Calculated properties

| compound | case | functional | remark | result |
|---|---|---|---|---|
| interstitial F in amorphous InGaZnO4 (cooled at 3 K/ps) | at a site where it rests at charge -1 as a fluoride ion, with F bonded to Ga at 1.93 Å, Zn at 2.12 Å, Zn at 2.23 Å, Fermi level at the conduction band minimum, against ½F2 | HISS | a learned potential made the glass; not checked against measurements; one site in one model | energy of formation for charge state -1 -3.37 eV |
| Al single atom on defective free-standing 1H-WSe₂ monolayer with a four-atom vacancy (1 W + 3 neighbouring Se) cut from the upper side | - | HSE06+rVV10 on r²SCAN+rVV10 geometries | not checked against measurements; leaving the opening costs more | through-plane migration barrier across the sheet from the deepest site 1.73 eV |
| isolated Ta adatom on C40-type TaSi₂(101̄0) with Si termination | top atoms shifted to the lowest form found in the cut's own cell | PBEsol + transition-state theory with r²SCAN vibrations | the same calculation in r2SCAN missed its lab check on pure metals' adatoms; its lowest form is Ta on Si's site plus Si adatom; a lower path may exist; may not be converged with the cell's size; this form of the face wouldn't be stable in equilibrium | log10 of the single-defect diffusivity in the [010] direction in cm² s⁻¹ at 300 °C -15.3; log₁₀ δD (surface mass transport, cm³/s, 100 °C, along [010], stoichiometric) -51.6; log₁₀ δD (surface mass transport, cm³/s, 300 °C, along [010], stoichiometric) -36.6; log₁₀ δD (surface mass transport, cm³/s, 400 °C, along [010], stoichiometric) -32.4 |
| thermal ALD of TiSi2 on Si-terminated C54-TiSi2(111) from Ti(N(CH3)2)3Cp, then SiH4, then H2 | doses: 10 Pa for 2 s then 100 Pa for 10 s then 100 Pa for 10 s, with 5 s purges | a mean-field microkinetic model on optB88-vdW//rev-vdW-DF2 (worse than guessing on published processes) | this model missed its lab check; the model has no sink for the precursor's carbon, so any that stays limits growth; saturation is unsure, as dense layers rebuild the surface; no growth of TiSi2, with solid SiC favoured; that may be false, as this functional puts deposition too far uphill | net areal density of Si atoms added per cycle at 100 °C 0.00 atoms/nm²; net areal density of Ti atoms added per cycle at 100 °C 0.00 atoms/nm²; net areal density of Si atoms added per cycle at 200 °C 0.00 atoms/nm²; net areal density of Ti atoms added per cycle at 200 °C 0.00 atoms/nm²; net areal density of Si atoms added per cycle at 300 °C 0.00 atoms/nm²; net areal density of Ti atoms added per cycle at 300 °C 0.00 atoms/nm² |
| cyclo[CH(SiI)CHCHCHCH]_ads → cyclo[CH(Si)CHCHCHCH]_ads + I_ads at the Co/Si-terminated CoSi(100) surface | - | optB88-vdW//rev-vdW-DF2 | not checked against measurements | reaction energy E_rxn, non-interacting separate adsorbates 0.26 eV |
| amorphous 1:2:1 indium-gallium-zinc oxide | O atom (bonded to 1 In, 1 Ga and 2 Zn at 1.89 to 2.11 Å), defect-free, quenched sample 1 | DFT-r2SCAN | such values missed their lab check; a learned potential made the glass | C_Q(¹⁷O) 1.65 MHz; EFG tensor asymmetry 0.89 |
| gas-phase dissociative electron attachment e⁻ + Hf(OMe) → Hf + OCH3⁻ | - | r²SCAN-D4//ωB97X-D3(BJ) | not checked against measurements; an atom's spin-orbit lowering may be too small | thermochemical reaction threshold ΔE(0 K) 3.73 eV |
| clean tungsten (110) surface | reaction Zr(NMe2)4 → C8H23N4Zr* + H* (by C-H scission; Zr(NMe2)4 = tetrakis(dimethylamido)zirconium) at a full inhibitor layer of acetic acid (bound by AcOH → C2H3O2* + ½ H2; 7.4 per nm²), less one molecule per cell,, 1.48 nm² cell, gas at 10 Pa | transition-state theory on r²SCAN+rVV10 | not checked against measurements; a product has no bond to the surface, and might desorb; an unconfirmed saddle; with estimated vibrations | log10 of the rate constant of the reverse reaction in s⁻¹ at 250 °C 3.7 |
| Cl adatom on the Al-terminated (110) surface of Al₃Ti | - | rev-vdW-DF2 | this method missed its lab check | adsorption energy, with more negative values meaning stronger binding -3.70 eV; E_f (vs. HCl(g), H₂(g)) -1.42 eV |
| (101)-oriented α-cristobalite SiO₂ with a single-silanol surface concentration of 4.9 × 10¹⁴ cm⁻² | Hf atom (in Cl2HHfO2; bonded to 2 O and 2 Cl, and to 2 O of the surface) of the adsorbed product of the step O-HfCl3* + H2O2 → O-HfCl2(OOH)* + HCl (earlier: HfCl4 binds at O-H and loses Cl as HCl), coverage 0.61 per nm² | PBEsol ΔSCF on r²SCAN+rVV10 geometries | its lab check passed, but had no case like this; its calibration, in a metal, may not carry over; the product may have lower forms; less sure for a transition metal in a compound | Hf 4f7/2 binding energy (referenced to the vacuum level of the adsorbate-free surface, calibrated to one measured line) 22.79 eV |
| reaction MoCp(CO)* → Mo(Cp)* + CO* on Mo(321) | - | rev-vdW-DF2 | the barrier may be far too high, as the path may not begin at the reactant's lowest pose | breaking Mo-C bond distance at the TS 2.83 Å; magnitude of the TS imaginary frequency with the slab atoms held fixed 94 cm^-1; Q_ads^TS (Bader, net) -2.18 e; ZPE difference between transition state and initial state -0.20 eV |
| NH₂/NH-terminated β-Si₃N₄(0001) (6.0 NH₂/nm², 6.0 NH/nm²) | etch step (*N)2(*NH)HfF + H2O(g) → (*N)2HfF(OH)···*NH2 (H2O adding across the Hf-N back bond (to *NH); Hf in place of the reacting Si atom; the site also has a dative bond to *NH), 1.50 nm² cell | r²SCAN+rVV10 | this method missed its lab check on barriers | Ea (from the adsorbed state) 0.47 eV; ΔE‡ measured from the separated reactants -0.35 eV; back-reaction barrier 0.77 eV |